Q: What does rev-vdW-DF2//r2SCAN+rVV10 give for the reaction [C2H5O]* + MoF6 → F* + [C2H5O]MoF5 at a full inhibitor layer of ethanol (bound by EtOH → C2H5O* + ½ H2; 6.7 per nm²) on pristine W(110) (1.48 nm² cell) (remark: not checked against measurements)?
A: The reaction energy from the separated reactants to the adsorbed products is -0.87 eV and the reaction energy including product desorption, relative to the separated reactants is -0.23 eV.

Q: What does r2SCAN+rVV10 give for Mo(CO)6 adsorbed on a full inhibitor layer of trimethoxy(phenyl)silane (bound by SiPh(OMe)3 → SiC8H11O2* + CH3O*; 1.1 per nm²) on bare TiN(100) (1.78 nm² cell) (remark: not checked against measurements)?
A: The ΔE_ads for the molecularly adsorbed state (negative = stable) is -1.09 eV.

Task: estimate the ωB97M-V//r2SCAN+rVV10 result for HfCl4 adsorbed on a full inhibitor layer of FC6H4NH2 (bound by FC6H4NH2 + OH* → C6H5NF* + H2O; 3.3 per nm²), less one molecule per cell, on a-HfO₂ with a surface OH coverage of 6.7 per nm² (1.19 nm² cell) (remark: not checked against measurements; includes a rearrangement of the surface; one patch of a glass that a learned potential made).
Answer: ΔE_ads for the molecularly adsorbed state (negative = stable) -3.03 eV

Q: What does transition-state theory on HSE06-D3(BJ)//r2SCAN+rVV10 give for bis(hexafluoroacetylacetonato)copper adsorbed on methylated amorphous SiO₂ as a model for SiOCH, with 2.8 Si–CH₃ nm⁻² and 1.4 OH nm⁻² (2.90 nm² cell) (remark: not checked against measurements; one patch of a glass that a learned potential made; the slab may have a lower form)?
A: The Arrhenius E_a for molecular desorption at 250 °C is 1.05 eV, the 150 °C rate constant for desorption as the intact molecule, as log10(k/s⁻¹) is 6.3, the 250 °C rate constant for desorption as the intact molecule, as log10(k/s⁻¹) is 8.7, the 350 °C rate constant for desorption as the intact molecule, as log10(k/s⁻¹) is 10.3 and the 450 °C rate constant for desorption as the intact molecule, as log10(k/s⁻¹) is 11.5.